low-density amorphous InGaZnO4 (5.53 g/cm³), O atom (neighbours Ga at 1.98 Å (which has 5 O), In at 2.08 Å (5 O), In at 2.24 Å (6 O), Zn at 2.30 Å (5 O)), pristine, quenched model 7, 1 eV broadening, energies calibrated against the measured ZnO peak / LAK with a full core hole on r²SCAN geometries (remark: not checked against measurements; a learned potential made the glass) / peak cross-section of the O K-edge absorption (the only peak): 1.28 Mb
amorphous InGaZnO_x (In/Ga/Zn molar ratio 2/3/1), O atom (neighbours Ga at 1.85 Å (which has 4 O), Ga at 1.95 Å (5 O), Ga at 1.96 Å (4 O)), pristine, quenched model 3, 1 eV broadening, energies calibrated against the measured ZnO peak / LAK with a full core hole on r²SCAN geometries (remark: not checked against measurements; a learned potential made the glass) / peak cross-section of the O K-edge absorption (1st of 3 peaks): 1.09 Mb / peak cross-section of the O K-edge absorption (2nd of 3 peaks): 0.84 Mb / peak cross-section of the O K-edge absorption (3rd of 3 peaks): 0.65 Mb